First-principles data

ordered Ta0.5Nb0.5Bi (010) in Imm2, 5.8 Å thick layer | DFT-HSE06 (remark: doubtful: the step to a band edge, which was taken from another method's bands, may not hold here) | E_vac − E_F: 4.13 eV
ordered Sn0.5Ge0.5Te0.75Se0.25 in Cm | DFT-r2SCAN | calculated bandgap energy: 0.53 eV
BaEu3O4 in Pm-3m | MACE-MPA-0 (machine-learned potential) | formation energy from the elements: -2.76 eV/atom
RhSn in P213, (001) surface, 7.7 Å film | DFT-PBEsol | density of states N(E) averaged over approximately E_F ± 0.2 eV: 0.620 states/eV per atom